WMn2O5 (space group C2/c, No. 15) was studied in r²SCAN+U (remark: the magnetic order is undecided), where its magnetic moment per atom equals 0.00 μB per atom.

Within r²SCAN+rVV10, Sn3Se7 (space group P1) is found to have a magnetic moment per atom of 0.00 μB per atom.

Zn2GaO3(NO3) (space group Cm) was studied in r²SCAN+rVV10, where its magnetic moment per atom equals 0.00 μB per atom.

Ra5Pb2Te4 (space group R-3m) was studied in optB86b-vdW, where its magnetic moment per atom equals 0.00 μB per atom.